First-principles data

According to r2SCAN+rVV10, a free-standing (111) film of 3 cation layers cut from cubic (Fm-3m) ZrO2 (bare, held to its symmetry) (remark: not checked against measurements; keeps its phase only while its symmetry is held) has a mean QTAIM charge of the cations in cation plane 1 from the surface (top and bottom averaged) of 2.69 e and a mean QTAIM charge of the cations in cation plane 2 from the surface (top and bottom averaged) of 2.72 e.
According to r2SCAN+rVV10, an unsupported (001) thin film of I41/amd anatase TiO2 with a thickness of 4 metal-atom layers (clean surface) (remark: not checked against measurements) has a mean QTAIM charge of the cations in cation plane 1 from the surface (top and bottom averaged) of 2.28 e and a mean QTAIM charge of the cations in cation plane 2 from the surface (top and bottom averaged) of 2.36 e.
At the r2SCAN+rVV10 level, a freestanding (110)-oriented cubic Fm-3m HfO2 thin film with a thickness of 8 cation layers (clean surface) (remark: not checked against measurements; the film left that phase as it relaxed, and what it became depends on the search) shows a mean QTAIM charge of the cations in cation plane 1 from the surface (top and bottom averaged) of 2.60 e, a mean QTAIM charge of the cations in cation plane 2 from the surface (top and bottom averaged) of 2.63 e, a mean QTAIM charge of the cations in cation plane 3 from the surface (top and bottom averaged) of 2.64 e and a mean QTAIM charge of the cations in cation plane 4 from the surface (top and bottom averaged) of 2.66 e.
At the r2SCAN+rVV10 level, a slab model of the tetragonal Hf0.5Zr0.5O2 (101) surface (P42/nmc, free-standing, 6 cation layers) (bare 1×2 slab, Hf and Zr on alternating cation planes, indices based on a 3.6 × 3.6 × 5.2 Å unit cell) (remark: not checked against measurements) shows an average Bader charge on the cations of cation plane 1, counting from the surface of higher vacuum energy of 2.66 e, an average Bader charge on the cations of cation plane 2, counting from the surface of higher vacuum energy of 2.68 e, an average Bader charge on the cations of cation plane 3, counting from the surface of higher vacuum energy of 2.68 e, an average Bader charge on the cations of cation plane 4, counting from the surface of higher vacuum energy of 2.68 e, an average Bader charge on the cations of cation plane 5, counting from the surface of higher vacuum energy of 2.68 e and an average Bader charge on the cations of cation plane 6, counting from the surface of higher vacuum energy of 2.65 e.
According to r2SCAN+rVV10, a free-standing rutile (P42/mnm) SnO2(001) slab with 3 cation layers (clean surface) (remark: not checked against measurements) has a mean QTAIM charge of the cations in cation plane 1 from the surface (top and bottom averaged) of 2.31 e and a mean QTAIM charge of the cations in cation plane 2 from the surface (top and bottom averaged) of 2.55 e.
According to r2SCAN+rVV10, a substrate-free film of 6 cation layers cut parallel to (0001) from a wurtzite-type GaN crystal (P63mc) (2×2 supercell, 3 NH2⁻ adsorbed on the positive surface and as many H⁺ on the negative surface per 35 Å² cell) (remark: not checked against measurements) has an average cation Bader charge in cation layer 1 (counted from the positive polar surface) of 1.62 e, an average cation Bader charge in cation layer 2 (counted from the positive polar surface) of 1.62 e, an average cation Bader charge in cation layer 3 (counted from the positive polar surface) of 1.62 e, an average cation Bader charge in cation layer 4 (counted from the positive polar surface) of 1.62 e, an average cation Bader charge in cation layer 5 (counted from the positive polar surface) of 1.62 e and an average cation Bader charge in cation layer 6 (counted from the positive polar surface) of 1.63 e.